Simulation summary

Within SevenNet-0 (machine-learned potential), a (100) slab of Bi2InTl (space group Pmma) (4.8 Å thick) is found to have a surface formation energy of 0.16 J/m^2.

The (10-10) surface of MgAl (space group R-3m) (9.6 Å film) was studied in PET-OMAD-S (machine-learned potential), where its surface formation energy equals 0.76 J/m^2.

The (100) surface of Co2AgCu4 (space group C2/m) (5.3 Å film) was studied in GGA-PBE, where its surface formation energy equals 1.71 J/m^2.

The (11-20) surface of SnGe4C (space group P3m1) (7.8 Å film) was studied in PET-MAD-S 1.6 (machine-learned potential), where its surface formation energy equals 0.46 J/m^2.

The (111) surface of Cu2O (space group Pn-3m) (9.8 Å film) was studied in PBEsol+U (remark: doubtful: it includes the strain energy of another functional's geometry), where its surface formation energy equals 0.96 J/m^2.

A (010) slab of ordered Hf0.5Ti0.5N (space group Pmmn) (6.6 Å thick) was studied in GGA-PBEsol, where its surface formation energy equals 1.55 J/m^2.

Within GGA-PBEsol, the (010) surface of NbV (space group Cmmm) (13.9 Å film) (remark: doubtful: it includes the strain energy of another functional's geometry) is found to have a surface formation energy of 2.44 J/m^2.

Within MEAM (force field), a (111) slab of bcc Fe (space group Im-3m) (9.8 Å thick) is found to have a surface formation energy of 2.57 J/m^2. In experiments on Fe (δ, Im-3m), the mean surface energy is 2.22 J/m² (high temperature, near melting point).

Within GGA-PBEsol, a (010) slab of AuLiTe4 (space group P2/c) (4.4 Å thick) is found to have a surface formation energy of 0.24 J/m^2.

Within BLYP, the (010) surface of NaNO2 (space group Imm2) (13.5 Å film) (remark: doubtful: it includes the strain energy of another functional's geometry) is found to have a surface formation energy of 0.37 J/m^2.

The (110) surface of fluorite-type Al2Cu (space group Fm-3m) (8.2 Å film) was studied in MACE-MPA-0 (machine-learned potential), where its surface formation energy equals 1.14 J/m^2.

A (010) slab of C5NbTa3Ti (space group Imm2) (6.7 Å thick) was studied in PET-OMat-S (machine-learned potential), where its surface formation energy equals 1.31 J/m^2.

A (111) slab of fcc Au (11.7 Å thick) was studied in rSCAN (remark: doubtful: it includes the strain energy of another functional's geometry), where its surface formation energy equals 0.77 J/m^2. Experiment gives Au (Fm-3m) a mean surface energy of 1.35 J/m² (solid-vapor).

Within optB88-vdW, a (100) slab of CGe2Si2Sn (space group Imm2) (5.4 Å thick) (remark: doubtful: it includes the strain energy of another functional's geometry) is found to have a surface formation energy of 0.77 J/m^2.

Within PET-MAD-S 1.6 (machine-learned potential), a (11-20) slab of KS2Y (space group R-3m) (4.1 Å thick) is found to have a surface formation energy of 0.61 J/m^2.

Within MACE-MPA-0 (machine-learned potential), a (11-20) slab of AgAl (space group P-6m2) (8.9 Å thick) is found to have a surface formation energy of 0.82 J/m^2.

A (0001) slab of ReRu3 (space group P6_3/mmc) (8.6 Å thick) was studied in SevenNet-0 (machine-learned potential), where its surface formation energy equals 2.56 J/m^2.

A (100) slab of Au4LuZr (space group C2/m) (13.3 Å thick) was studied in GGA-PBE, where its surface formation energy equals 1.35 J/m^2.

A (110) slab of ordered Sn0.5Si0.5O2 (space group I4_1/amd) (7.0 Å thick) was studied in rigid-ion Morse (force field), where its surface formation energy equals 2.15 J/m^2.

Within r²SCAN, a (100) slab of CMoV (space group I-4m2) (8.3 Å thick) is found to have a surface formation energy of 2.27 J/m^2.

Within MACE-MPA-0 (machine-learned potential), a (110) slab of CoFe2Ni (space group P4/mmm) (5.4 Å thick) is found to have a surface formation energy of 2.32 J/m^2.

A (010) slab of BaN2 (space group C2/c) (4.4 Å thick) was studied in GGA-PBEsol, where its surface formation energy equals 0.71 J/m^2.

A (11-20) slab of PdSeTe (space group P3m1) (9.8 Å thick) was studied in r²SCAN, where its surface formation energy equals 0.60 J/m^2.

The (110) surface of B2 CoTi (space group Pm-3m) (8.4 Å film) was studied in GGA-PBE, where its surface formation energy equals 1.84 J/m^2.

A (10-10) slab of Ag2In3 (space group P-3m1) (8.3 Å thick) was studied in GGA-PBE, where its surface formation energy equals 0.53 J/m^2.

Within optB86b-vdW, a (110) slab of rocksalt NiO (8.6 Å thick) (remark: doubtful: it includes the strain energy of another functional's geometry) is found to have a surface formation energy of 1.09 J/m^2.

Within optB88-vdW, a (100) slab of GeSc2Se2Te2 (space group Imm2) (8.4 Å thick) (remark: doubtful: it includes the strain energy of another functional's geometry) is found to have a surface formation energy of 0.39 J/m^2.

Within PET-OMat-S (machine-learned potential), a (11-20) slab of In2NSb (space group R3m) (3.9 Å thick) is found to have a surface formation energy of 0.16 J/m^2.

A (10-10) slab of Ti (space group P6/mmm) (12.9 Å thick) was studied in r²SCAN, where its surface formation energy equals 2.31 J/m^2. In the lab, Ti (P63/mmc) shows a mean surface energy of 1.7 J/m².

Within GGA-PBE, the (0001) surface of hcp Co (space group P63/mmc) (18.1 Å film) is found to have a surface formation energy of 2.14 J/m^2. Experimentally, Co (β (HCP), P63/mmc) has a mean surface energy of 2.1 J/m².

Within PET-MAD-S 1.6 (machine-learned potential), a (100) slab of Ge2W (space group I4/mmm) (5.0 Å thick) is found to have a surface formation energy of 1.80 J/m^2.

A (10-11) slab of hexagonal GeSb2Te4 (space group R-3m) (3.7 Å thick) was studied in GGA-PBE, where its surface formation energy equals 0.30 J/m^2.